r²SCAN predicts that Heusler TiMnCo₂ (remark: doubtful) has a lowest ω_opt(Γ) (< 0 if imaginary) of 228.8 cm^-1.